## surface step CH₂C(O)CHC(CH)O* + O* → CH₂C(O)CHC(C)O* + OH* on the (100) face of rhodium
harmonic transition-state theory on RPBE//rev-vdW-DF2 results
log10(k_f/s⁻¹) at 200 °C, per site at unit coverages: 2.2
log10(k_f/s⁻¹) at 300 °C, per site at unit coverages: 4.1
log10(k_f/s⁻¹) at 400 °C, per site at unit coverages: 5.3
log10(k_rev/s⁻¹) at 300 °C, per site at unit coverages: 0.2

## OC(O)CFO* fragmentation step giving CFO* + CO₂* on an Ir(100) slab
harmonic transition-state theory on rev-vdW-DF2 results
remark: this method missed its lab check on barriers
base-10 logarithm of the forward reaction rate constant in s⁻¹ at 200 °C: 5.7
base-10 logarithm of the forward reaction rate constant in s⁻¹ at 300 °C: 6.8
base-10 logarithm of the forward reaction rate constant in s⁻¹ at 400 °C: 7.6
log10(k_rev/s⁻¹) at 300 °C, per site at unit coverages: 0.0